{"formula": "SrMg2H6", "sg": "No. 123", "case": "at 16 GPa", "xc": "PBEsol", "remark": "without LO-TO splitting", "highest phonon wavenumber at q = 0 (without LO–TO splitting) [1/cm]": 2323}
{"formula": "Cd4HgSe5", "sg": "R3m", "case": "at 8 GPa", "xc": "HSE06", "computed E_g [eV]": 1.19}
{"formula": "Lu2PtO2", "sg": "I4/mmm", "xc": "r²SCAN", "density [g/cm3]": 11.83, "average nearest-neighbor distance [angstrom]": 2.370, "lattice constant a [angstrom]": 3.687, "unit cell dimension c [angstrom]": 11.91, "⟨d⟩ from the Lu site to its 4 NNs [angstrom]": 2.165}
{"formula": "Rb2In4IClBr4", "sg": "Cmmm", "xc": "PBEsol", "⟨ε_∞⟩": 4.964, "n_avg (long-wavelength limit, mean over directions)": 2.228}
{"formula": "HfMoP", "sg": "P-62m", "case": "on the lattice of HfTiP", "xc": "PBEsol", "electron-phonon resistivity at 300 K [μΩ·cm]": 59.2}
{"formula": "NaKPdH2", "sg": "No. 107", "xc": "r²SCAN", "density [g/cm3]": 3.129, "average nearest-neighbor distance [angstrom]": 2.077, "lattice constant a [angstrom]": 3.794, "⟨d⟩ from the Na site to its 5 NNs [angstrom]": 2.762}
{"formula": "Pt3Pd", "sg": "No. 65", "xc": "r²SCAN", "computed E_g [eV]": 0.00}
{"formula": "Pt2LiB", "sg": "No. 164", "xc": "LDA", "volume [Å³/atom]": 12.9}
{"formula": "MoVCu2Ge4", "sg": "No. 99", "xc": "PBEsol", "volume [Å³/atom]": 14.0}
{"formula": "Rh4GaAlSn2", "sg": "No. 47", "xc": "MACE-MPA-0 (machine-learned potential)", "Hill shear modulus [GPa]": 33.29, "polycrystalline Young's modulus (Hill) [GPa]": 93.35, "Poisson's ratio (Voigt–Reuss–Hill average)": 0.402, "polycrystalline longitudinal sound velocity [km/s]": 4.510, "speed of sound (shear waves, polycrystal) [km/s]": 1.824, "θ_D from elastic constants [K]": 246.8}
{"formula": "ilmenite-type ZnTiO3", "sg": "R-3", "xc": "AM05", "computed direct band gap [eV]": 3.067, "measured": "band gap 3.1 eV"}
{"formula": "TiMo", "sg": "No. 227", "xc": "r²SCAN", "λ": 1.159, "electron MFP at 300 K [nm]": 1.740}
{"formula": "Ta3Ir5", "sg": "No. 38", "case": "at 12 GPa", "xc": "HSE06", "density of states within about 0.2 eV of the Fermi energy [states/eV per atom]": 0.357}
{"formula": "InBAl6N8", "sg": "No. 156", "xc": "r²SCAN", "electron effective mass [m0]": 0.49}
{"formula": "PbZnSSe", "sg": "No. 186", "case": "at 3 GPa", "xc": "LDA", "volume [Å³/atom]": 22.8}
{"formula": "TiRu2RhAl2", "sg": "No. 65", "case": "-1.2% uniaxial strain along [010]", "xc": "HSE06", "remark": "without LO-TO splitting", "highest phonon wavenumber at q = 0 (without LO–TO splitting) [1/cm]": 364}
{"formula": "stibnite Sb2S3", "sg": "Pnma", "xc": "r²SCAN50", "computed direct band gap [eV]": 3.956, "measured": "smallest direct gap 1.72 eV (single crystal, direct, optical absorption)"}
{"formula": "Ta3In", "sg": "No. 223", "xc": "LDA", "density of states within about 0.2 eV of the Fermi energy [states/eV per atom]": 1.378}
{"formula": "MnBi2", "sg": "No. 58", "case": "on the lattice of MnSb2", "xc": "HSE06", "remark": "doubtful: it relaxed to a cell whose proportions differ from the given one's by over 8%", "computed E_g [eV]": 0.00}
{"formula": "ZrTiGe", "sg": "P-62m", "xc": "PBEsol", "volume [Å³/atom]": 17.6}
{"formula": "Hf3TiCN3", "sg": "No. 221", "xc": "r²SCAN+SOC", "ΔH_f [eV/atom]": -1.71}
{"formula": "Ca2ZnO3", "sg": "No. 71", "xc": "HSE06", "density [g/cm3]": 4.142, "average nearest-neighbor distance [angstrom]": 2.084, "lattice constant a [angstrom]": 3.248, "b-axis length [angstrom]": 3.791, "unit cell dimension c [angstrom]": 12.61, "⟨d⟩ from the Ca site to its 7 NNs [angstrom]": 2.480}
{"formula": "AlGaSnI6", "sg": "No. 146", "case": "-0.5% uniaxial strain along [1-100]", "xc": "PET-OMat-S+D3(BJ) (machine-learned potential)", "remark": "without LO-TO splitting", "highest phonon wavenumber at q = 0 (without LO–TO splitting) [1/cm]": 365}
{"formula": "Sc3InN4", "sg": "P4/mmm", "case": "+1.5% uniaxial strain along [001]", "xc": "HSEsol", "computed E_g [eV]": 1.31}